TlIn3S5 (thallium indium sulfide) [C2/m], hole-type charge carriers; r²SCAN with spin–orbit coupling; S (600 K, doping 1e+18 cm⁻³) 702 μV K⁻¹; S (600 K, doping 1e+19 cm⁻³) 504 μV K⁻¹; S (600 K, doping 1e+20 cm⁻³) 309 μV K⁻¹; S (600 K, doping 1e+21 cm⁻³) 143 μV K⁻¹
Pt2In3 intermetallic [P-3m1], 300 K; DFT-r2SCAN; frequency at which the normalised accumulated lattice thermal conductivity reaches 50% 36 cm^-1; frequency at which the normalised accumulated lattice thermal conductivity reaches 90% 84 cm^-1
CuScTe2 (copper scandium telluride) [R3m], electron transport; r²SCAN with spin–orbit coupling (remark: The undoped crystal's own electrons and holes change the coefficient by 10 μV/K or more up to 10²⁰ per cm³ at 300 K, up to 10²⁰ at 600 K and up to 10²¹ at 900 K, and the second set's often at heavier doping and lower temperature too. Those values hang on the overlap, and on giving electrons and holes the same relaxation time. r2SCAN can close a real gap. HSE06 gives these bands a gap of 0.40 eV); S (600 K, doping 1e+18 cm⁻³) -10 μV K⁻¹; S (600 K, doping 1e+19 cm⁻³) -23 μV K⁻¹; S (600 K, doping 1e+20 cm⁻³) -124 μV K⁻¹; S (600 K, doping 1e+21 cm⁻³) -111 μV K⁻¹
GeB3 [Imma]; r²SCAN with spin–orbit coupling; undoped conductivity σ divided by scattering time τ at 900 K 0.00014 ×10¹⁸ per Ω m s
Al2ZnTe2Se2 [P1]; DFT-r2SCAN (remark: signs depend on the cell's orientation); second-harmonic generation coefficient d12 -2.57 pm/V; second-harmonic generation coefficient d13 2.41 pm/V; second-harmonic generation coefficient d33 -1.53 pm/V; second-harmonic generation coefficient d16 0.28 pm/V
cadmium diarsenide [I4122], cadmium 3d5/2 core state; DFT-HSE06; BE relative to the VBM 402.17 eV
LaS2 [Pnma], holes; HSE06 with spin–orbit coupling; (S²σ/τ)_max at room temperature 14 ×10¹⁰ W/(m K² s); (S²σ/τ)_max at T = 600 K 29 ×10¹⁰ W/(m K² s); (S²σ/τ)_max at T = 900 K 41 ×10¹⁰ W/(m K² s)
olivine CoMgSiO4, 600 K; r²SCAN+U; lattice thermal conductivity κ_L 4.1 W m⁻¹ K⁻¹; κ_L (isotopically pure) 4.2 W m⁻¹ K⁻¹; lattice thermal conductivity at a grain size of 100 nm 3.4 W m⁻¹ K⁻¹; lattice heat diffusivity 1.2 mm²/s; volumetric heat capacity at constant volume 3.53 MJ/(m³ K); mode-heat-capacity-weighted average anharmonic linewidth as a percentage of frequency 3.5
TlAgI2 (thallium silver iodide) [I4/mcm]; r²SCAN+rVV10 (remark: without LO-TO splitting); ω_max(Γ) 133 cm^-1
Ba2LaF8 [Immm]; DFT-r2SCAN (remark: has imaginary modes); most negative phonon frequency -79 cm^-1
AlN [F-43m]; DFT-r2SCAN; energy above the hull (EAH) 24 meV per atom; cohesive energy 5.80 eV atom⁻¹; D_calc 3.26 g/cc; vs experiment: AlN (P63mc): cohesive energy = 263.6 kcal/mol; AlN (hexagonal, P63mc): density = 3.28 g/cm³
Ag2SiSe3 [P21/c], holes; HSE06 with spin–orbit coupling; S (600 K, doping 1e+18 cm⁻³) 690 μV K⁻¹; S (600 K, doping 1e+19 cm⁻³) 492 μV K⁻¹; S (600 K, doping 1e+20 cm⁻³) 296 μV K⁻¹; S (600 K, doping 1e+21 cm⁻³) 115 μV K⁻¹
Bi3TeO9B [P63], 600 K; DFT-r2SCAN; phonon frequency below which 50% of the heat is carried for a grain size of 100 nm 40 cm^-1; phonon frequency below which 90% of the heat is carried for a grain size of 100 nm 214 cm^-1
Mg2TiRh5B2 (magnesium titanium rhodium boride) [P4/mbm], hole-type charge carriers; HSE06 with spin–orbit coupling; (S²σ/τ)_max at T = 600 K 0.062 ×10¹⁰ W/(m K² s); (S²σ/τ)_max at T = 900 K 1.2 ×10¹⁰ W/(m K² s)
MgCd2S3 (magnesium cadmium sulfide) [Cmc21]; DFT-r2SCAN (remark: signs depend on the cell's orientation); Pockels tensor component r33 -2.16 pm/V; Pockels tensor component r23 1.19 pm/V; Pockels tensor component r42 1.14 pm/V; Pockels tensor component r51 1.04 pm/V; Pockels tensor component r13 1.01 pm/V
Bi14WO24 (bismuth tungsten oxide) [P1]; DFT-r2SCAN; highest polar LO phonon frequency 935 cm^-1